Compound; Symmetry; Case; Theory; Remark; ¹⁷O A-tensor eigenvalue of smallest magnitude [MHz]; Principal component of A(¹⁷O) with the second-largest magnitude [MHz]; Largest-magnitude principal value of the ¹⁷O hyperfine tensor [MHz]; Core spin-polarisation contribution to A_iso(¹⁷O) [MHz]
monoclinic ZrO2; P21/c; La on Zr's site next to N on O's site, charge +3, spin 1/2, on the O site with 3 Zr at a mean 2.09 Å, about C1 symmetry, nucleus: O with 1 N at 1.36 Å and 3 Zr at 2.30 to 2.36 Å, 1.36 Å from the atom with the most spin; HSE06; -; 7.80; 10.2; -62.2; 17.3
α-Al2O3; R-3c; Hf on Al's site next to a vacancy of Al, charge 0, spin 1, about C1 symmetry, nucleus: O with 4 Al at 1.85 to 2.08 Å, 2.29 Å from the atom with the most spin; HSE06; -; -4.99; -5.10; -41.2; 9.83
β-Ga2O3; C2/m; Fe on Ga's site next to Hf on Ga's site, charge +1, spin 5/2, on the Ga site with 6 O at a mean 2.00 Å and the Ga site with 6 O at a mean 2.00 Å, about C1 symmetry, nucleus: O with 2 Ga at 1.84 to 1.95 Å and 1 Fe at 1.92 Å, 1.92 Å from the atom with the most spin; HSE06; -; -9.57; -13.1; -19.3; 4.22
m-hafnia; -; Be atom occupying a Hf lattice site (BeHf), charge -1, spin 1/2, about C1 symmetry, nucleus: O with 3 Hf at 2.09 to 2.18 Å and 1 O at 2.19 Å, 2.19 Å from the atom with the most spin; HSE06; this charge is never the stable one; -5.86; -6.69; -156; 42.8
hafnon (hafnium orthosilicate); -; Y atom occupying a Hf lattice site complexed with a B atom occupying a Si lattice site (YHf–BSi), charge -1, spin 1/2, about Cs symmetry, nucleus: O with 1 B at 1.48 Å, 1 Hf at 2.20 Å and 1 Y at 2.44 Å, with the most spin; HSE06; -; 39.5; 39.6; -194; 65.9
HZO; Pc; Cr atom occupying a Hf lattice site (CrHf), polar orthorhombic phase, Hf and Zr in alternate (001) planes, charge +1, spin 1/2, about C1 symmetry, nucleus: O with 1 Cr at 1.61 Å, 1 Hf at 2.61 Å and 1 Zr at 2.70 Å, 1.61 Å from the atom with the most spin; HSE06; may be spin-contaminated; -8.03; 20.5; 37.9; -32.2
magnesia; -; O vacancy complexed with a N atom occupying an O lattice site (VO–NO), charge 0, spin 1/2, about C2v symmetry, nucleus: O with 6 Mg at 2.06 to 2.14 Å, 3.68 Å from the atom with the most spin, mean of 4 alike; HSE06; -; -6.01; -6.02; -12.0; 1.37
α-quartz silicon dioxide; -; Li at an interstitial site complexed with a Ge atom occupying a Si lattice site (Li(i)–Ge(Si)), charge 0, spin 1/2, about C1 symmetry, nucleus: O with 1 Si at 1.61 Å, 1 Li at 1.83 Å and 1 Ge at 2.01 Å, 2.01 Å from the atom with the most spin; HSE06; this charge is never the stable one; -124; -124; -219; 24.3
rutile stannic oxide; P42/mnm; Cr atom occupying a Sn lattice site (CrSn), charge +1, spin 1/2, about D2h symmetry, nucleus: O with 1 Cr at 1.89 Å and 2 Sn at 2.15 Å, 1.89 Å from the atom with the most spin, mean of 2 alike; HSE06; the ground state is unsure; 3.20; -4.21; 11.4; -8.17